{"formula": "La2FeIr2", "sg": "Immm, no. 71", "xc": "r²SCAN", "average net Bader charge per La atom [e]": 1.39, "average net Bader charge per Fe atom [e]": 0.25, "average net Bader charge per Ir atom [e]": -1.52}
{"formula": "Ag4SbSe5", "sg": "I4/m, no. 87", "xc": "r²SCAN", "reflectance at a wavelength of 450 nm [%]": 35, "reflectance at a wavelength of 550 nm [%]": 38, "reflectance at a wavelength of 633 nm [%]": 34, "reflectance at a wavelength of 650 nm [%]": 36}
{"formula": "Na2TmSbS4", "sg": "P2/m, no. 10", "xc": "r²SCAN", "remark": "4f levels left out", "calculated minimum vertical gap between the valence and conduction bands [eV]": 1.95, "calculated band gap in the presence of spin-orbit coupling [eV]": 1.75, "calculated min. direct gap (incl. SOC) [eV]": 1.90}
{"formula": "Ca6PdZn2", "sg": "Immm", "xc": "r²SCAN", "shortest Zn–Zn bond length [angstrom]": 2.41, "Ca–Zn nearest-neighbor distance [angstrom]": 2.99, "Ca–Pd nearest-neighbor distance [angstrom]": 3.04}
{"formula": "Ni2Pd3Au", "sg": "P4/mmm, no. 123", "xc": "r²SCAN", "DOS(E_F) (with SOC) [per eV per atom]": 0.99}
{"formula": "Pb6(Te2O6)(TeO3)2Br4", "sg": "C2/m", "observed": "Pb6(Te2O6)(TeO3)2Br4 (monoclinic): density = 7.295 g/cm³ (single crystal, calculated from X-ray cell)", "xc": "r²SCAN", "density [g/cm³]": 7.19}
{"formula": "VPdPt", "sg": "Cmcm", "xc": "r²SCAN", "absolute local spin moment on V including SOC [μ_B]": 1.34}
{"formula": "Ti4VGa3", "sg": "I4/mcm, no. 140", "xc": "r²SCAN", "Ti 3d electron count per atom (filled states)": 2.9, "mean energy of the filled titanium 3d states measured from the Fermi level [eV]": -1.35, "V 3d electron count per atom (filled states)": 3.9, "mean energy of the filled vanadium 3d states measured from the Fermi level [eV]": -1.33, "Ga 4s electron count per atom (filled states)": 1.2, "mean energy of the filled gallium 4s states measured from the Fermi level [eV]": -6.72}
{"formula": "fluorite-type PtAl2", "sg": "Fm-3m", "xc": "r²SCAN", "bare intraband plasma frequency ħω_p [eV]": 8.17, "position of the lowest plasmon resonance [eV]": 17.48, "−ε_1/ε_2 at 633 nm": 3.4, "solar absorptance at zero transmittance [%]": 19, "light transmittance τ_v of a 10 nm layer [%]": 53, "average interband ε₂ between 800 and 2500 nm": 20}
{"formula": "CoPt6Ge", "sg": "Fmmm, no. 69", "xc": "r²SCAN", "mean Bader atomic volume of cobalt [Å^3]": 9.8, "mean Bader atomic volume of platinum [Å^3]": 16.2, "mean Bader atomic volume of germanium [Å^3]": 11.5}
{"formula": "Sr2PoBr2", "sg": "P-3m1, no. 164", "xc": "r2SCAN+rVV10", "m*_DOS (electrons) [m_e]": 0.53, "electron effective density of states (Nc) at 300 K [cm⁻³]": 9.7e+18, "energy separation to the next conduction band [eV]": 0.60, "hole eff. mass [m_e]": 1.3, "m_dh* [m_e]": 2.9, "300 K effective density of valence-band states N_V [cm⁻³]": 1.3e+20}
{"formula": "V4ZnGeC2", "sg": "P-6m2, no. 187", "xc": "r²SCAN", "bulk modulus K [GPa]": 181}
{"formula": "RbGe2SbCl8", "sg": "P-1, no. 2", "case": "Mössbauer hyperfine parameters of 121Sb", "xc": "r2SCAN+rVV10", "Sb IS vs. InSb [mm/s]": -10.41, "nuclear quadrupole coupling constant of antimony [mm/s]": 5.02, "electric field gradient V_zz at Sb [×10²¹ V/m²]": -11.5, "EFG asymmetry parameter η at the Sb site": 0.33}
{"formula": "Li2TaO3", "sg": "C2/m, no. 12", "xc": "r²SCAN", "K/μ": 1.64, "longitudinal elastic wave velocity (v_l) [km/s]": 5.53, "shear sound velocity [km/s]": 3.21, "average acoustic velocity [km/s]": 3.56, "Debye temperature θ_D [K]": 500, "minimum lattice thermal conductivity κ_min [W/(m·K)]": 1.5}
{"formula": "TiCo4In", "sg": "F-43m, no. 216", "xc": "r²SCAN", "slope of ln(magnetic moment) vs. ln(volume)": 1.25, "bulk modulus [GPa]": 151}
{"formula": "NbNi4Cu", "sg": "F-43m, no. 216", "xc": "r²SCAN", "interband ε_2 at 0.5 eV": 111, "interband ε_2 at 0.75 eV": 101, "interband ε_2 at 1 eV": 48, "interband ε_2 at 1.25 eV": 53, "interband ε_2 at 1.5 eV": 45, "interband ε_2 at 2 eV": 21}